Computed values

Si(001) slab with an additional 1 N and 3 H (model 266717) by r2SCAN => energy from the start -0.41 eV